Computed values

PBEsol predicts that MgScInAl (Pmmm, #47) has a formation energy of -0.37 eV per atom. optB88-vdW gives Pt2AgIn4 (R-3m, #166) a density of states within about 0.2 eV of the Fermi level of 0.420 states/eV per atom.